Computed values

## zinc-blende InP (space group F-43m), Na on In's site, charge -2, atom: In with 4 P at 2.50 to 2.58 Å, 4.2 Å from the defect
HSE06 ΔSCF on r2SCAN geometries results
remark: such values missed their lab check, which had only other elements; one k-point can split like atoms by about 0.3 eV
core-level In 3d binding-energy shift (relative to the perfect crystal): -0.59 eV

## wet-chemical scission of the scandium silicate model compound Sc(OH)2(H2O)–OSi(OH)3 at its Sc–O bond by aqueous H2O2 along a pathway that conserves the O–O bond, extra explicit waters: 3, etchant: 1 M, path: new group binds to the metal first
ωB97M-V/C-PCM//B3LYP-D4 results
remark: this method missed its lab check; includes the metal's uptake of water; the metal may hold too few waters; forms with a further bridge, which can be much lower, were left out
Gibbs energy of the reactant complex relative to the separated reactants (25 °C): -61.9 kJ/mol
Gibbs energy of the first transition state relative to the separated reactants (Sc-O forms, 25 °C): -27.1 kJ/mol
Gibbs energy of the first intermediate relative to the separated reactants (with the bond whole and a new group other than water on the metal, 25 °C): -54.8 kJ/mol
Gibbs energy of the second transition state relative to the separated reactants (2 H transfers, 25 °C): -35.2 kJ/mol
Gibbs energy of the second intermediate relative to the separated reactants (with the bond whole and a new group other than water on the metal, 25 °C): -65.7 kJ/mol
Gibbs energy of the third transition state relative to the separated reactants (2 H transfers, 25 °C): -36.6 kJ/mol

## orthorhombic Hf0.5Zr0.5O2 between TiN(111) electrodes, F on O's site (1.4 Å outside the electrode's outer plane that the polarization points away from; nearest its centre are F at 0.0 Å, Ti at 2.2 Å and Ti at 2.2 Å) in a stack
PBEsol on r2SCAN geometries results
remark: atoms' shifts narrowly missed their lab check; one small model of the interface; atoms move off their sites; the stack's own moments are left out
initial-state O 1s binding-energy shift caused by the defect (one atom 2.7 Å from the defect's centre): 0.06 eV
initial-state Ti 2p binding-energy shift caused by the defect (one atom 2.8 Å from the defect's centre): -0.01 eV
initial-state N 1s binding-energy shift caused by the defect (one atom 2.8 Å from the defect's centre): 0.06 eV
initial-state O 1s binding-energy shift caused by the defect (one atom 2.9 Å from the defect's centre): 0.01 eV
initial-state O 1s binding-energy shift caused by the defect (one atom 3.0 Å from the defect's centre): 0.04 eV
initial-state O 1s binding-energy shift caused by the defect (one atom 3.1 Å from the defect's centre): 0.05 eV

## wurtzite GaN (space group #186), sodium atom occupying a gallium lattice site (Na_Ga), net charge: +1, number of unpaired electrons: 3
HSE results
remark: from a small supercell, whose images affect the defect strongly
on-site force constant of Na (softest direction): 4.7 eV/Å²
on-site force constant of Na (intermediate direction): 6.2 eV/Å²
on-site force constant of Na (stiffest direction): 6.5 eV/Å²

## amorphous indium gallium oxide with an atomic In:Ga ratio of 3:1, O atom (bonded to 3 In; 3.77 Å from the defect) at an O vacancy holding one H (charge +1; as H on metal; the missing O was bonded to 3 In and 1 Ga; nearest metals In at 2.1 Å, In at 2.1 Å, Ga at 2.4 Å, In at 2.6 Å and In at 3.6 Å)
HSE06 on r2SCAN geometries results
remark: such values missed their lab check; a learned potential made the glass
quadrupole coupling C_Q of ¹⁷O: 4.70 MHz

## near-interface Sn_Ga in an a-Al2O3/a-InGaZnO4 stack, distance to interface 2 = 2.5 Å, in a-InGaZnO4, O coordination number 4
HSE results
remark: one site in one model; shallow levels aren't counted
stable charge across the gap of amorphous InGaZnO4: 1 e

## monoclinic ZrO2 (space group #14), vanadium atom occupying a zirconium lattice site, total spin moment of 1 μB in the 0 charge state and 2 μB in the -1 charge state
r²SCAN results
remark: such energies were too low in their lab check
vertical emission energy if radiative (electron capture at charge 0): 0.99 eV
vertical photoionization energy (electron release from charge -1): 2.98 eV

## (2×2)-O/Ru(0001) (0.25 ML, hcp hollow), intact adsorbed ZnMe2, at a coverage of 0.99/nm²
r2SCAN on r2SCAN+rVV10 geometries results
remark: at best metastable, as a reacted form is lower
work function with the adsorbate: 4.82 eV

## silanol-terminated SiO2 (α-cristobalite, (101) face) with 4.9 single ≡Si–OH sites per nm², C atom (in C2H6Ga; bonded to 2 H, C and Ga) of the adsorbed product of the step O-GaEt2* → O-GaHEt* + CH2=CH2 (earlier: GaEt3 binds at O-H and loses Et as C2H6), at a coverage of 0.61/nm²
PBEsol ΔSCF on r2SCAN+rVV10 geometries results
remark: its lab check passed, but had no case like this; the product may have lower forms
core-level C 1s binding energy (from the vacuum level of the adsorbate-free surface, calibrated to one measured line): 289.64 eV

## zincblende Ge0.5Si0.5, interstitial carbon atom (C_i), ordered model, q = +1, S = 1/2, without phonon-carrier scattering, n_def = 1×10²⁰ cm⁻³
PBEsol (partly with r2SCAN force constants) + T-matrix and Boltzmann transport results
remark: the same calculation in r2SCAN missed its lab check on dopants that give free carriers; leaves out scattering by the defect's spin or reorientation; from a small supercell, whose images affect the defect strongly; the real, disordered material conducts heat much less well
lattice thermal conductivity at 300 K (with only the defect's force-constant change, as if it had no mass): 38.2 W/(m K)

## O vacancy near the interface of Hf0.5Zr0.5O2/SiO2 on Si(001), depth 1.0 Å in a-SiO2 from interface 4, the lower face of Si(001), with 2 Si nearest neighbours
r²SCAN results
remark: one site in one model; one charge is only metastable; not converged with the cell's size; the same calculation in HSE06 missed its lab check
transition level above valence band of Si (+2/0): -0.49 eV

## thermal ALD of Pt on Pt(111) from Pt(CH3)3Cp, then HI, then H2, doses: 10 Pa for 2 s then 100 Pa for 10 s then 100 Pa for 10 s, with 5 s purges
a mean-field microkinetic model on RPBE//rev-vdW-DF2 (worse than guessing on published processes) results
remark: this model missed its lab check; the precursor already loosens a ligand as it lands; the model has no sink for the precursor's carbon, so any that stays limits growth; no growth of Pt; that may be false, as this functional puts deposition too far uphill
net Pt growth per cycle (100 °C): 0.00 atoms/nm²
net Pt growth per cycle (200 °C): 0.00 atoms/nm²
net Pt growth per cycle (300 °C): 0.00 atoms/nm²
net Pt growth per cycle (400 °C): -0.036 atoms/nm²

## sinoite (Si2N2O), chromium atom occupying a silicon lattice site (Cr_Si), total spin moment of 1 μB in the +1 charge state and 2 μB in the 0 charge state
HSE06 + one-dimensional multiphonon theory results
remark: such values missed their lab check badly, and real capture can be far faster
direct multiphonon capture cross-section at 300 K (hole capture at charge 0): 2.1e-16 cm²
direct multiphonon capture cross-section at 150 K (hole capture at charge 0): 3.1e-16 cm²
direct multiphonon capture cross-section at 450 K (hole capture at charge 0): 1.6e-16 cm²
direct multiphonon capture coefficient at 300 K (hole capture at charge 0): 1.6e-09 cm³/s
activation energy of the capture cross-section near 300 K (hole capture at charge 0): -0.02 eV

## reactant complex of the gas-phase addition W((CH3)3CN)2(N(CH3)2)2 + N2H4 → W((CH3)3CNH)((CH3)3CN)(N(CH3)2)2(NH2NH), singlet spin state
ωB97X-D3(BJ) results
entropy at 298 K and 1 bar relative to the separated reactants: -157.4 J/(mol K)
total Hirshfeld charge on the first reactant's atoms: 0.05 e

## amorphous multicomponent oxide with In, Ga and Zn cations in a mole ratio of 10:1:1, O atom (bonded to 4 In; 3.49 Å from the defect) at interstitial H (charge -1; as H on metal; nearest metals In at 1.8 Å, Ga at 2.3 Å, In at 2.9 Å, In at 2.9 Å and In at 3.7 Å)
LAK on r2SCAN geometries results
remark: such values missed their lab check; a learned potential made the glass; usually not the lowest form at this charge
quadrupole coupling C_Q of ¹⁷O: 2.74 MHz

## monoclinic HfO2 (space group #14), barium atom occupying a hafnium lattice site neighboring an interstitial lithium atom (Ba_Hf–Li_i), charge 0, spin 1/2, about C1 symmetry, nucleus: Li with 4 O at 1.82 to 1.96 Å and 3 Hf at 2.63 to 2.72 Å, part of the defect, 2.88 Å from the atom with the most spin
DD-PBE0 on HSE06 geometries results
remark: this charge is never the stable one
isotropic ⁷Li hyperfine coupling a: -1.48 MHz
axial ⁷Li hyperfine coupling b (A∥ = a + 2b): 1.59 MHz
quadrupole coupling eQVzz/h of ⁷Li: -0.26 MHz
net spin on the atom (in its Voronoi cell): -0.003 electrons

## β-Ga2O3 (space group C2/m), Mg on Ga's site next to a vacancy of Ga, on the Ga site with 4 O neighbours at a mean 1.84 Å and the Ga site with 4 O neighbours at a mean 1.84 Å, net spin 1 μB at charge +1 and 2 μB at charge 0, in a metastable form at charge 0
r²SCAN results
remark: the same atoms are lower as another defect; one charge is never the lowest (negative U); the pair isn't bound at some charges; from an extrapolated curve; such barriers missed their lab check, and real ones can be far lower
classical capture barrier from the configuration-coordinate curves (electron capture at charge +1): 0.12 eV
Marcus capture barrier (electron capture at charge +1): 0.09 eV

## fluorine substituting for oxygen in amorphous InGaZnO4 with a low density of 4.75 g/cm³, site average, E_F at the conduction-band edge, referenced to ½F2 and ½O2
r²SCAN results
remark: a learned potential made the glass; not checked against measurements; some of its traps are shallow in r2SCAN, and may ionise in a larger cell
formation energy (charge -1): 0.15 eV

## 4H-SiC (space group #186), silicon-on-carbon antisite neighboring a vanadium atom occupying a silicon lattice site, 4H polytype, charge -1, spin 1, on the quasi-cubic site of C and the quasi-cubic site of Si, about C3v symmetry, nucleus: V with 4 C at 2.00 to 2.42 Å and 4 Si at 2.28 to 2.65 Å, part of the defect and with the most spin
HSE results
remark: transition-metal guests' couplings missed their lab check; the orbital term is left out, and may be large
isotropic ⁵¹V hyperfine coupling a: -56.5 MHz
axial ⁵¹V hyperfine coupling b (A∥ = a + 2b): 39.4 MHz

## amorphous indium gallium oxide with an atomic In:Ga ratio of 1:2, O atom (bonded to 3 In and 1 Ga; 3.33 Å from the defect) at an O vacancy (charge 0; the missing O was bonded to 2 In and 2 Ga; nearest metals Ga at 1.5 Å, In at 1.8 Å, In at 2.2 Å, Ga at 2.5 Å and Ga at 3.7 Å)
LAK on r2SCAN geometries results
remark: such values missed their lab check; a learned potential made the glass
quadrupole coupling C_Q of ¹⁷O: 2.61 MHz

## the aqueous oxidation of the Si-H bond of SiH(SiH3)F-H (a cluster model of silicon) by HO2⁻, 3 further explicit waters, etchant at 1 mol/L, multistep oxidation
PBE0-D3(BJ)/SMD//B3LYP-D4 results
remark: this method missed its lab check; no saddle was found, so a constrained structure stands in for it
Gibbs energy of the first transition state relative to the separated reactants (Si-O forms, 25 °C): 23.2 kJ/mol

## HfZrO4 (space group Pc), Ga on Hf's site next to Ta on Hf's site, an ordered alloy, in its lowest form at each charge
DD-r2SCAN results
remark: not checked against measurements
transition level above valence band (0/-1): 5.31 eV
pressure coefficient of the transition level's height above the valence band (0/-1): 19 meV/GPa
pressure coefficient of the transition level's depth below the conduction band (0/-1): -5 meV/GPa

## Ir(111), with a quarter layer of O in fcc hollows (2×2), C atom (bonded to 2 H, N and C; C-N 1.39 Å, C-C 1.51 Å) of intact adsorbed SiH3(NEt2), coverage 0.98 per nm²
r2SCAN ΔSCF on r2SCAN+rVV10 geometries results
remark: not checked against measurements; at best metastable, as a reacted form is lower
core-level C 1s binding-energy shift (relative to C bonded to 2 H, N and C in gaseous SiH3(NEt2), after adding the adsorbate-free surface's work function): -0.86 eV
initial-state part of the C 1s shift (relative to C bonded to 2 H, N and C in gaseous SiH3(NEt2), after adding the adsorbate-free surface's work function): 2.32 eV
final-state (screening) part of the C 1s shift (relative to C bonded to 2 H, N and C in gaseous SiH3(NEt2), after adding the adsorbate-free surface's work function): -3.18 eV

## MgO (space group Fm-3m), Cd on Mg's site, charge +1, spin 1/2, about D2h symmetry, nucleus: Cd with 6 O at 2.14 to 2.22 Å, part of the defect, 2.14 Å from the atom with the most spin
r2SCAN on HSE06 geometries results
remark: the isotropic part lacks core polarization
isotropic ¹¹¹Cd hyperfine coupling a: 336 MHz
axial ¹¹¹Cd hyperfine coupling b (A∥ = a + 2b): 57.1 MHz

## the gas-phase ligand exchange Ta(CH3)3Cl2 + SiH3N(CH3)2 → Ta(N(CH3)2)(CH3)2Cl2 + SiH3CH3
transition-state theory with Eckart tunneling on r2SCAN-D4//ωB97X-D3(BJ) results
remark: not checked against measurements
log10 of the rate constant in cm³ molecule⁻¹ s⁻¹ (100 °C, high-pressure limit): -30.8
log10 of the rate constant in cm³ molecule⁻¹ s⁻¹ (200 °C, high-pressure limit): -28.0
log10 of the rate constant in cm³ molecule⁻¹ s⁻¹ (300 °C, high-pressure limit): -26.1
log10 of the rate constant in cm³ molecule⁻¹ s⁻¹ (400 °C, high-pressure limit): -24.7

## FeCl2 bulk (space group C2/m), etch reaction FeCl2(s) + 2 NH3(g) → FeCl2(NH3)2(g)
HSE06-D3(BJ)//r2SCAN+rVV10 results
remark: only r2SCAN+rVV10 has a lab check's verdict
overall reaction energy per atom removed: 0.17 eV

## dissociation of adsorbed Al(N(CH3)2)2(EtCp) into Al(N(CH3)2)2* and EtCp* on Al/Ru-terminated RuAl(110)
rev-vdW-DF2 results
remark: this method missed its lab check
energy of the transition state relative to the gas-phase reactant: -3.42 eV

## Sn–O bond cleavage in Sn(OH)F2-OSn(OH)3 (a cluster model of SnO2) by HF2⁻ in aqueous solution, extra explicit waters: 3, etchant: 1 M, path: new group binds to the metal first
LC-ωPBE-D3(BJ)/SMD//B3LYP-D4 results
remark: this method missed its lab check; the metal has fewer neighbors than in many solids, so may react far more easily than its film; the metal may hold too few waters; ωB97M-V's barriers on metals are below measured ones; forms with a further bridge, which can be much lower, were left out
Gibbs energy barrier at 25 °C (largest rise from the reactants or any minimum reached first): 85.3 kJ/mol
log10 of the Eyring rate per bond in s⁻¹ (25 °C, 1 mol/L of etchant): -2.2

## nickel silicide NiSi (space group #62), interstitial phosphorus atom (P_i), secondary low-energy P kick-out site at Si, 5 Ni + 2 Si nearest neighbours, ejected Si relocated to an Ni site, distorted Ni sublattice, 0.29 Å off nearest ideal Si site
r²SCAN results
Bader charge of P: -0.48 e
Bader volume of P: 14.2 Å³

## Si(OSiH3)(CH3)2–OSiH3 + H2PO4⁻(aq) (Si–O cleavage, low-k SiCOH cluster model), 3 additional explicit water molecules, 1 M etchant, associative mechanism
ωB97M-V/SMD//B3LYP-D4 results
remark: this method missed its lab check; no saddle was found, so a constrained structure stands in for it; in ωB97M-V/SMD it lies below a neighboring minimum, so is no barrier from that side
Gibbs energy of the first transition state relative to the separated reactants (Si-O forms, 25 °C): 66.6 kJ/mol

## C on O's site with added H near the interface of amorphous SiO2 on amorphous InGaZnO4, 1.2 Å into the amorphous SiO2 from interface 1
HSE results
remark: one site in one model; includes a wider rearrangement of the stack; not checked against measurements
binding energy (positive if bound) relative to a free H atom (Fermi level at the CBM of amorphous InGaZnO4): 3.19 eV

## Cu on the Si site near the interface of SiO2 on Si(001), 3.6 Å deep in Si, measured from interface 1
HSE results
remark: one site in one model; one charge is only metastable
transition level above valence band of Si (+1/0): -0.06 eV
transition level above valence band of Si (-1/-2): 1.17 eV